Simulation summary

Formula; Case; Theory; Remark; (+1/0) charge transition level above the Si VBM [eV]
Si-site vacancy close to the interface of a HfO2/SiO2 bilayer on Si(001); at a depth of 3.0 Å in the Si from interface 1, between its upper (001) surface and SiO2, site bound to 4 Si; TASK; "one site in one model; one charge is only metastable; a nearby site is lower; a lower state of another sort isn't counted; not converged with the cell's size; the same calculation in HSE06 missed its lab check"; -0.15